formula  space group  case  theory  remark  result
cubic Al (aluminium)  Fm-3m, No. 225  randomly placed Mo atoms on Al sites, 2.9 defects per 100 lattice sites  LDA on PBEsol geometries  -  N(EF) 0.40 states/(eV atom)
orthorhombic HfSi2 (hafnium disilicide)  Cmcm, No. 63  free-standing 0.83 nm thick (110) film, 14 atomic planes thick, silicon outermost on each side, initially 0.38 Å from the silicon plane beneath  PBEsol + non-self-consistent spin-orbit coupling on rescaled r2SCAN geometries  -  N(EF) 0.362 states/(eV atom)
cubic Cu (copper)  Fm-3m, No. 225  randomly placed Mo atoms on Cu sites, 12.0 per 100 host sites, ferromagnetic initial configuration  GGA-PBEsol  relaxed without spin  N(EF) 0.50 states/(eV atom)
cubic TaN (tantalum(III) nitride)  Fm-3m, No. 225  free-standing 0.88 nm thick (100) film, thickness of 4 atomic planes  PBEsol + non-self-consistent spin-orbit coupling on rescaled r2SCAN geometries  -  N(EF) 0.447 states/(eV atom)
WC  P-6m2  free-standing 1.86 nm diameter [2-1-10] nanowire, 76 atoms per repeat, as W38C38  PBEsol on rescaled r2SCAN geometries  -  N(EF) 0.403 states/(eV atom)
cubic Co (cobalt metal)  Fm-3m, No. 225  free-standing 4 nm thick (111) film, thickness of 20 atomic planes  RPBE on rescaled PBEsol geometries  a lower magnetic state may have been missed  N(EF) 1.19 states/(eV atom)
orthorhombic TiSi2 (titanium disilicide)  Fddd, No. 70  randomly placed Co atoms on Ti sites, 9% of Ti sites, equivalent to 2.9 per 100 total lattice sites  r2SCAN on PBEsol geometries  -  N(EF) 0.35 states/(eV atom)
cubic Rh (metallic rhodium)  Fm-3m, No. 225  randomly placed As atoms on Rh sites, 2.9 defects per 100 lattice sites  LDA on PBEsol geometries  -  N(EF) 1.2 states/(eV atom)
trigonal Cu2Al3  P-3m1, No. 164  free-standing 0.47 nm diameter [2-1-10] nanowire, wire stoichiometry Al3Cu2, 5 atoms in the 1D unit cell  r²SCAN  magnetic here, unlike the bulk, perhaps spuriously; another spin state competes  N(EF) 0.584 states/(eV atom)
cubic Ir (iridium)  Fm-3m, No. 225  randomly placed Ag atoms on Ir sites, 5.8 defects per 100 lattice sites  GGA-PBEsol  -  N(EF) 0.93 states/(eV atom)
Ni2Si  Pnma  free-standing 0.76 nm diameter [001] nanowire, 30 atoms per repeat, as Ni20Si10  RPBE on rescaled r2SCAN geometries  -  N(EF) 0.720 states/(eV atom)
hexagonal Al3Ir  P63/mmc, No. 194  free-standing 0.46 nm diameter [10-10] nanowire, wire stoichiometry Al6Ir2, 8 atoms in the 1D unit cell  r²SCAN  partly reconstructed from the ideal cut; magnetic here, unlike the bulk, perhaps spuriously  N(EF) 0.216 states/(eV atom)
amorphous Ni36Al54O10  -  melt-quenched  GGA-PBEsol  its elements have begun to separate, so it may depend on the cell's size; a learned potential made the glass  electronic density of states at the Fermi energy 0.33 states/(eV atom)
Ta2Si  I4/mcm  free-standing 0.83 nm diameter [100] nanowire, 21 atoms per repeat, as Ta14Si7  PBEsol + non-self-consistent spin-orbit coupling on rescaled r2SCAN geometries  functionals differ widely on its moments  N(EF) 0.643 states/(eV atom)
tetragonal CuAl2 (copper dialuminide)  I4/mcm, No. 140  randomly placed Ge atoms on Al sites, 18% of Al sites, equivalent to 11.9 per 100 total lattice sites  r2SCAN on PBEsol geometries  -  N(EF) 0.27 states/(eV atom)
orthorhombic PdSi (palladium monosilicide)  Pnma, No. 62  free-standing 0.61 nm diameter [001] nanowire, wire stoichiometry Pd6Si6, 12 atoms in the 1D unit cell  PBEsol + non-self-consistent spin-orbit coupling on rescaled r2SCAN geometries  -  N(EF) 0.580 states/(eV atom)
orthorhombic Co2Si (dicobalt silicide)  Pnma, No. 62  randomly placed interstitial O atoms, 6.2 per 100 host sites, ferromagnetic initial configuration  r2SCAN on PBEsol geometries  any ferromagnetism of this host is weak, and may not be real; this functional tends to overestimate metals' moments  N(EF) 0.49 states/(eV atom)
HfN  Fm-3m  free-standing 0.23 nm thick (100) film, 1 atomic layer  RPBE on rescaled r2SCAN geometries  functionals differ widely on its moments  N(EF) 0.767 states/(eV atom)
Ni36Al54C10 as a non-crystalline solid  -  quenched from the melt  GGA-PBEsol  some light atoms bonded to each other; not fully relaxed; a learned potential made the glass  electronic density of states at the Fermi energy 0.34 states/(eV atom)
Mo2N  I41/amd  free-standing 0.48 nm diameter [110] nanowire, 9 atoms per repeat, as Mo6N3  PBEsol + non-self-consistent spin-orbit coupling on rescaled r2SCAN geometries  partly reconstructed from the ideal cut; functionals differ widely on its moments  N(EF) 0.332 states/(eV atom)
NiSi  Pnma  randomly placed Ag atoms on Ni sites, 12.0 per 100 lattice sites, or 24% of the Ni sites  LDA on PBEsol geometries  -  N(EF) 0.35 states/(eV atom)
hexagonal Os (osmium)  P63/mmc, No. 194  free-standing 0.65 nm thick (0001) film, slab of 3 atomic layers, ordered N adlayer (7.7 atoms/nm²) on the top surface  RPBE on rescaled r2SCAN geometries  -  density of states at the Fermi energy per conductor atom 0.927 states/(eV atom)
tetragonal NbAs (niobium monoarsenide)  I41md, No. 109  free-standing 0.69 nm thick (100) film, slab of 4 atomic layers, ordered F adlayer (2.4 atoms/nm²) on the top surface  r²SCAN  a slightly lower magnetic state may exist  density of states at the Fermi energy per conductor atom 0.613 states/(eV atom)
TaSi2  P6222  free-standing 0.47 nm diameter [0001] nanowire, 8 atoms per repeat, as Ta3Si5  RPBE on rescaled r2SCAN geometries  -  N(EF) 0.745 states/(eV atom)
tetragonal Al3Zr (zirconium trialuminide)  I4/mmm, No. 139  free-standing 1.22 nm thick (101) film, D0₂₃, 25 atomic layers, symmetric Al termination, cleaved 0.49 Å above the next Al plane  RPBE on rescaled r2SCAN geometries  -  N(EF) 0.666 states/(eV atom)
trigonal Pt2Al3  P-3m1, No. 164  free-standing 0.75 nm diameter [10-10] nanowire, wire stoichiometry Al12Pt8, 20 atoms in the 1D unit cell  PBEsol on rescaled r2SCAN geometries  partly reconstructed from the ideal cut; a lower structure may have been missed  broadened density of states at the Fermi level (EF in the band gap) 0.222 states/(eV atom)
cubic PtAl2 (platinum dialuminide)  Fm-3m, No. 225  randomly placed Al vacancies, 9% of Al sites, equivalent to 5.8 per 100 total lattice sites  LDA on PBEsol geometries  the lattice partly rebuilt itself on relaxing; a cell changed shape, which a film might not allow  N(EF) 0.37 states/(eV atom)
cubic NiAl (nickel monoaluminide)  Pm-3m, No. 221  randomly placed B atoms on Al sites, 6% of Al sites, equivalent to 2.8 per 100 total lattice sites  LDA on PBEsol geometries  many defects may have changed form on relaxing  N(EF) 0.38 states/(eV atom)
TiSi  Pnma  randomly placed Ti atoms on Si sites, 3.1 per 100 lattice sites, or 6% of the Si sites, begun with parallel moments  r2SCAN on PBEsol geometries  this functional tends to overestimate metals' moments; relaxed without spin  N(EF) 0.43 states/(eV atom)
cubic Ta (elemental tantalum)  Im-3m, No. 229  randomly placed Mo atoms on Ta sites, 3.0 defects per 100 lattice sites  GGA-PBEsol  -  N(EF) 1.2 states/(eV atom)
Ru  P63/mmc  randomly placed Ge atoms on Ru sites, 3.1 per 100 lattice sites  GGA-PBEsol  -  N(EF) 0.80 states/(eV atom)
Mo  Im-3m  randomly placed As atoms on Mo sites, 3.0 per 100 lattice sites  GGA-PBEsol  -  N(EF) 0.58 states/(eV atom)